First-principles data

According to HSE06 on r2SCAN geometries, a Zn atom (neighbours O at 1.89, 1.91, 1.99 and 2.05 Å; nearest metal Zn at 2.85 Å; 6.27 Å from the defect) at an O vacancy holding one H (charge 0; as H on metal; the missing O was bonded to 1 Ga and 3 Zn; nearest metals Ga at 1.7 Å, Zn at 2.2 Å, Zn at 2.3 Å, Zn at 2.7 Å and Zn at 3.3 Å) in non-crystalline Ga-Zn oxide of metal composition Ga:Zn = 1:5 (remark: a learned potential made the glass; it may ionize in a larger cell; this form is never the stable one in HSE06) has a net s spin on the atom (in its PAW sphere) of 0.003 electrons, a net p spin on the atom (in its PAW sphere) of 0.003 electrons and a net d spin on the atom (in its PAW sphere) of 0.001 electrons. At the r2SCAN level, a Zn atom (neighbours O at 1.95, 1.95, 1.97 and 2.02 Å; nearest metal Zn at 2.77 Å; 4.14 Å from the defect) at an O vacancy (charge +1; the missing O was bonded to 1 Ga and 2 Zn; nearest metals Ga at 1.7 Å, Zn at 1.9 Å, Zn at 2.3 Å, Ga at 3.0 Å and Ga at 3.5 Å) in amorphous Ga-Zn oxide (Ga:Zn = 1:2) (remark: a learned potential made the glass; this form is never the stable one in HSE06) shows a net s spin on the atom (in its PAW sphere) of 0.001 electrons, a net p spin on the atom (in its PAW sphere) of 0.000 electrons and a net d spin on the atom (in its PAW sphere) of 0.002 electrons. At the HSE06 on r2SCAN geometries level, an In atom (neighbours O at 2.06, 2.12, 2.14 and 2.16 Å; nearest metal Zn at 2.89 Å; 1.74 Å from the defect) with the most spin in its sphere at an O vacancy (charge +1; the missing O was bonded to 1 In, 1 Ga and 1 Zn; nearest metals In at 1.7 Å, Zn at 1.9 Å, Ga at 2.7 Å, Zn at 2.9 Å and Zn at 3.6 Å) in amorphous InGaZnO₄ with a low mass density of 4.75 g cm⁻³ (remark: a learned potential made the glass; this form is never the stable one in HSE06) shows a net s spin on the atom (in its PAW sphere) of 0.086 electrons, a net p spin on the atom (in its PAW sphere) of 0.072 electrons and a net d spin on the atom (in its PAW sphere) of 0.016 electrons. According to HSE06 on r2SCAN geometries, a Ga atom (neighbours O at 1.89, 1.92, 2.09 and 2.09 Å; nearest metal Ga at 3.05 Å; 1.76 Å from the defect) with the most spin in its sphere at an O vacancy holding one H (charge 0; as H on metal; the missing O was bonded to 3 Ga; nearest metals Ga at 1.8 Å, Ga at 1.8 Å, Ga at 2.5 Å, Ga at 3.1 Å and Ga at 3.4 Å) in amorphous Ga2O3 (remark: a learned potential made the glass; this form is never the stable one in HSE06) has a net s spin on the atom (in its PAW sphere) of 0.141 electrons, a net p spin on the atom (in its PAW sphere) of 0.096 electrons and a net d spin on the atom (in its PAW sphere) of 0.007 electrons. At the r2SCAN level, an H atom (neighbours Zn at 1.68 Å (which has 4 O), In at 2.39 Å (5 O); nearest O at 2.44 and 2.60 Å) with the most spin in its sphere at interstitial H (charge 0; as H on metal; nearest metals Zn at 1.7 Å, In at 2.4 Å, Zn at 2.8 Å, In at 2.9 Å and Zn at 3.1 Å) in non-crystalline In-Zn oxide of metal composition In:Zn = 1:2 (remark: a learned potential made the glass; the structure isn't a minimum in HSE06; this form is never the stable one in HSE06) shows a net s spin on the atom (in its PAW sphere) of 0.190 electrons. According to LAK on r2SCAN geometries, an O atom (neighbours Zn at 1.95 Å (which has 3 O), Zn at 1.95 Å (4 O), Zn at 1.96 Å (4 O), Zn at 2.18 Å (5 O); 3.51 Å from the defect) at an O vacancy (charge +1; the missing O was bonded to 4 Zn; nearest metals Zn at 2.0 Å, Zn at 2.1 Å, Zn at 2.2 Å, Zn at 3.2 Å and Zn at 3.3 Å) in amorphous phase of In-Ga-Zn-O with 1:1:4 cation stoichiometry (remark: a learned potential made the glass; this form is never the stable one in HSE06) has a net s spin on the atom (in its PAW sphere) of 0.004 electrons and a net p spin on the atom (in its PAW sphere) of 0.044 electrons. According to r2SCAN, an O atom (neighbours Ga at 1.84 Å (which has 4 O), Zn at 1.86 Å (3 O), Zn at 1.87 Å (4 O); 2.8 Å from the defect) at interstitial H (charge 0; as H on metal; nearest metals Zn at 1.8 Å, Zn at 1.9 Å, Zn at 3.0 Å, Ga at 3.2 Å and Zn at 3.3 Å) in non-crystalline Ga-Zn oxide of metal composition Ga:Zn = 1:1 (remark: a learned potential made the glass; the structure isn't a minimum in HSE06; this form is never the stable one in HSE06) has a net s spin on the atom (in its PAW sphere) of 0.002 electrons and a net p spin on the atom (in its PAW sphere) of 0.085 electrons. At the r2SCAN level, a Ga atom (neighbours O at 1.86, 1.97 and 1.99 Å; nearest metal Zn at 3.16 Å; 1.67 Å from the defect) with the most spin in its sphere at an O vacancy (charge +1; the missing O was bonded to 3 Ga; nearest metals Ga at 1.7 Å, Ga at 2.7 Å, Ga at 3.2 Å, Zn at 3.3 Å and Zn at 3.4 Å) in amorphous phase of In-Ga-Zn-O with 1:2:1 cation stoichiometry (remark: a learned potential made the glass; this form is never the stable one in HSE06) shows a net s spin on the atom (in its PAW sphere) of 0.193 electrons, a net p spin on the atom (in its PAW sphere) of 0.113 electrons and a net d spin on the atom (in its PAW sphere) of 0.001 electrons. According to r2SCAN, an In atom (neighbours O at 2.15, 2.16, 2.17 and 2.17 Å; nearest metal In at 3.24 Å; 1.95 Å from the defect) with the most spin in its sphere at an O vacancy (charge +1; the missing O was bonded to 3 In; nearest metals In at 2.0 Å, In at 2.2 Å, In at 2.3 Å, In at 3.1 Å and In at 3.6 Å) in amorphous phase of In-Ga-Zn-O with 10:1:1 cation stoichiometry (remark: a learned potential made the glass; it may ionize in a larger cell; this form is never the stable one in HSE06) has a net s spin on the atom (in its PAW sphere) of 0.078 electrons, a net p spin on the atom (in its PAW sphere) of 0.062 electrons and a net d spin on the atom (in its PAW sphere) of 0.008 electrons. According to r2SCAN, an O atom (neighbours Zn at 2.10 Å (which has 4 O), In at 2.10 Å (5 O), In at 2.15 Å (5 O); 3.13 Å from the defect) at an O vacancy (charge +1; the missing O was bonded to 4 In; nearest metals In at 1.7 Å, In at 2.4 Å, In at 2.5 Å, In at 2.8 Å and Zn at 3.6 Å) in non-crystalline In-Zn oxide of metal composition In:Zn = 2:1 (remark: a learned potential made the glass; it may ionize in a larger cell; this form is never the stable one in HSE06) has a net s spin on the atom (in its PAW sphere) of 0.006 electrons and a net p spin on the atom (in its PAW sphere) of 0.062 electrons. At the HSE06 on r2SCAN geometries level, a Ga atom (neighbours O at 1.80, 1.85 and 1.86 Å; nearest metal In at 2.95 Å; 1.65 Å from the defect) with the most spin in its sphere at an O vacancy (charge +1; the missing O was bonded to 2 In and 1 Ga; nearest metals Ga at 1.7 Å, In at 1.9 Å, In at 2.7 Å, Ga at 3.1 Å and Ga at 3.2 Å) in non-crystalline In-Ga oxide of metal composition In:Ga = 1:1 (remark: a learned potential made the glass; this form is never the stable one in HSE06) shows a net s spin on the atom (in its PAW sphere) of 0.071 electrons, a net p spin on the atom (in its PAW sphere) of 0.096 electrons and a net d spin on the atom (in its PAW sphere) of 0.012 electrons. According to HSE06 on r2SCAN geometries, an O atom (neighbours Ga at 1.84 Å (which has 4 O), Ga at 1.91 Å (4 O), Zn at 2.15 Å (4 O); 1.6 Å from the defect) at an O vacancy (charge +1; the missing O was bonded to 3 Ga; nearest metals Ga at 1.6 Å, Ga at 2.0 Å, Ga at 2.1 Å, Zn at 3.1 Å and Ga at 3.1 Å) in non-crystalline Ga-Zn oxide of metal composition Ga:Zn = 5:1 (remark: a learned potential made the glass; this form is never the stable one in HSE06) has a net s spin on the atom (in its PAW sphere) of 0.006 electrons and a net p spin on the atom (in its PAW sphere) of 0.044 electrons. According to r2SCAN, a Zn atom (neighbours O at 1.94, 1.99 and 2.01 Å; H at 1.70 Å; nearest metal Zn at 2.90 Å; 1.7 Å from the defect) at interstitial H (charge 0; as H on metal; nearest metals Zn at 1.7 Å, Zn at 1.7 Å, Zn at 2.6 Å, Zn at 2.8 Å and Zn at 3.1 Å) in amorphous phase of In-Ga-Zn-O with 2:1:3 cation stoichiometry (remark: a learned potential made the glass; this form is never the stable one in HSE06) has a net s spin on the atom (in its PAW sphere) of -0.007 electrons, a net p spin on the atom (in its PAW sphere) of 0.011 electrons and a net d spin on the atom (in its PAW sphere) of 0.043 electrons. According to r2SCAN, an O atom (neighbours In at 2.09 Å (which has 3 O), In at 2.12 Å (6 O), In at 2.14 Å (5 O); 2.69 Å from the defect) at an O vacancy (charge +1; the missing O was bonded to 3 In; nearest metals In at 1.9 Å, In at 2.1 Å, In at 2.3 Å, In at 3.4 Å and In at 3.4 Å) in non-crystalline In-Ga oxide of metal composition In:Ga = 2:1 (remark: a learned potential made the glass; this form is never the stable one in HSE06) has a net s spin on the atom (in its PAW sphere) of 0.006 electrons and a net p spin on the atom (in its PAW sphere) of 0.046 electrons. At the HSE06 on r2SCAN geometries level, an In atom (neighbours O at 2.06, 2.08, 2.11 and 2.39 Å; nearest metal Ga at 2.97 Å; 5.2 Å from the defect) at an O vacancy holding one H (charge 0; as H on metal; the missing O was bonded to 3 Ga; nearest metals Ga at 1.8 Å, Ga at 1.8 Å, Ga at 2.4 Å, Ga at 3.4 Å and Ga at 3.5 Å) in non-crystalline In-Ga oxide of metal composition In:Ga = 1:5 (remark: a learned potential made the glass; this form is never the stable one in HSE06) shows a net s spin on the atom (in its PAW sphere) of 0.066 electrons, a net p spin on the atom (in its PAW sphere) of 0.054 electrons and a net d spin on the atom (in its PAW sphere) of 0.012 electrons. According to HSE06 on r2SCAN geometries, a Zn atom (neighbours O at 1.94, 1.98 and 2.04 Å; nearest metal Zn at 2.82 Å; 1.9 Å from the defect) with the most spin in its sphere at an O vacancy (charge +1; the missing O was bonded to 1 In and 3 Zn; nearest metals Zn at 1.9 Å, Zn at 1.9 Å, Zn at 2.5 Å, In at 2.6 Å and In at 3.3 Å) in non-crystalline In-Zn oxide of metal composition In:Zn = 1:3 (remark: a learned potential made the glass; it may ionize in a larger cell; this form is never the stable one in HSE06) has a net s spin on the atom (in its PAW sphere) of 0.056 electrons, a net p spin on the atom (in its PAW sphere) of 0.046 electrons and a net d spin on the atom (in its PAW sphere) of 0.002 electrons. At the r2SCAN level, an O atom (neighbours Ga at 1.82 Å (which has 3 O), Zn at 1.88 Å (4 O), Zn at 1.94 Å (4 O); 2.67 Å from the defect) at an O vacancy (charge +1; the missing O was bonded to 3 Ga; nearest metals Ga at 1.8 Å, Ga at 2.0 Å, Ga at 2.2 Å, Zn at 2.9 Å and Ga at 2.9 Å) in amorphous In-Ga-Zn oxide (In:Ga:Zn = 1:4:1) (remark: a learned potential made the glass; it may ionize in a larger cell; this form is never the stable one in HSE06) shows a net s spin on the atom (in its PAW sphere) of 0.007 electrons and a net p spin on the atom (in its PAW sphere) of 0.075 electrons. At the r2SCAN level, an In atom (neighbours O at 2.11, 2.19, 2.21, 2.25, 2.34 and 2.42 Å; nearest metal Ga at 3.03 Å; 4.7 Å from the defect) at an O vacancy (charge +1; the missing O was bonded to 2 In, 1 Ga and 1 Zn; nearest metals Ga at 1.8 Å, Zn at 2.0 Å, In at 2.5 Å, In at 3.0 Å and Ga at 3.5 Å) in amorphous phase of In-Ga-Zn-O with 5:1:3 cation stoichiometry (remark: a learned potential made the glass; this form is never the stable one in HSE06) shows a net s spin on the atom (in its PAW sphere) of 0.001 electrons, a net p spin on the atom (in its PAW sphere) of 0.000 electrons and a net d spin on the atom (in its PAW sphere) of 0.000 electrons. At the HSE06 on r2SCAN geometries level, an In atom (neighbours O at 2.09, 2.13, 2.17, 2.18, 2.21 and 2.55 Å; nearest metal In at 3.13 Å; 5.32 Å from the defect) at an O vacancy (charge +1; the missing O was bonded to 4 In; nearest metals In at 2.1 Å, In at 2.2 Å, In at 2.5 Å, In at 2.6 Å and In at 3.6 Å) in amorphous phase of In-Ga-Zn-O with 3:1:1 cation stoichiometry (remark: a learned potential made the glass; the structure isn't a minimum in HSE06; this form is never the stable one in HSE06) shows a net s spin on the atom (in its PAW sphere) of 0.002 electrons, a net p spin on the atom (in its PAW sphere) of 0.001 electrons and a net d spin on the atom (in its PAW sphere) of 0.000 electrons. According to LAK on r2SCAN geometries, an In atom (neighbours O at 2.06, 2.09, 2.22, 2.36 and 2.42 Å; nearest metal Zn at 2.93 Å; 2.07 Å from the defect) with the most spin in its sphere at an O vacancy (charge +1; the missing O was bonded to 2 In, 1 Ga and 1 Zn; nearest metals In at 2.1 Å, Zn at 2.2 Å, In at 2.4 Å, Ga at 3.0 Å and Zn at 3.1 Å) in amorphous phase of In-Ga-Zn-O with 1:3:2 cation stoichiometry (remark: a learned potential made the glass; this form is never the stable one in HSE06) has a net s spin on the atom (in its PAW sphere) of 0.082 electrons, a net p spin on the atom (in its PAW sphere) of 0.050 electrons and a net d spin on the atom (in its PAW sphere) of 0.006 electrons. At the HSE06 on r2SCAN geometries level, an O atom (neighbours Ga at 1.85 Å (which has 4 O), Ga at 1.88 Å (3 O), Zn at 1.98 Å (4 O); 2.8 Å from the defect) at an O vacancy (charge +1; the missing O was bonded to 3 Ga; nearest metals Ga at 1.6 Å, Ga at 1.9 Å, Ga at 2.1 Å, Zn at 3.2 Å and Ga at 3.2 Å) in amorphous Ga-Zn oxide (Ga:Zn = 2:1) (remark: a learned potential made the glass; this form is never the stable one in HSE06) shows a net s spin on the atom (in its PAW sphere) of 0.007 electrons and a net p spin on the atom (in its PAW sphere) of 0.069 electrons. At the LAK on r2SCAN geometries level, an In atom (neighbours O at 1.98, 2.10, 2.10, 2.28 and 2.56 Å; nearest metal Ga at 3.08 Å; 2.72 Å from the defect) at an O vacancy holding one H (charge 0; as H on metal; the missing O was bonded to 3 In and 1 Ga; nearest metals In at 2.2 Å, Ga at 2.5 Å, In at 2.7 Å, In at 2.9 Å and Zn at 3.4 Å) in amorphous phase of In-Ga-Zn-O with 5:1:6 cation stoichiometry (remark: a learned potential made the glass; it may ionize in a larger cell; this form is never the stable one in HSE06) shows a net s spin on the atom (in its PAW sphere) of 0.003 electrons, a net p spin on the atom (in its PAW sphere) of 0.001 electrons and a net d spin on the atom (in its PAW sphere) of 0.000 electrons. At the r2SCAN level, a Zn atom (neighbours O at 2.03, 2.06, 2.08, 2.14 and 2.48 Å; nearest metal Zn at 2.93 Å; 2.38 Å from the defect) at interstitial H (charge 0; as H on metal; nearest metals Zn at 1.8 Å, Zn at 2.4 Å, Zn at 2.4 Å, Zn at 2.7 Å and Zn at 3.1 Å) in amorphous phase of In-Ga-Zn-O with 1:1:2 cation stoichiometry (remark: a learned potential made the glass; this form is never the stable one in HSE06) shows a net s spin on the atom (in its PAW sphere) of -0.003 electrons, a net p spin on the atom (in its PAW sphere) of -0.001 electrons and a net d spin on the atom (in its PAW sphere) of 0.005 electrons. At the HSE06 on r2SCAN geometries level, an In atom (neighbours O at 2.06, 2.08 and 2.23 Å; nearest metal In at 3.13 Å; 1.88 Å from the defect) with the most spin in its sphere at an O vacancy (charge +1; the missing O was bonded to 3 In; nearest metals In at 1.9 Å, In at 2.1 Å, In at 2.7 Å, Zn at 3.0 Å and Zn at 3.3 Å) in non-crystalline In-Zn oxide of metal composition In:Zn = 1:1 (remark: a learned potential made the glass; this form is never the stable one in HSE06) shows a net s spin on the atom (in its PAW sphere) of 0.079 electrons, a net p spin on the atom (in its PAW sphere) of 0.072 electrons and a net d spin on the atom (in its PAW sphere) of 0.006 electrons.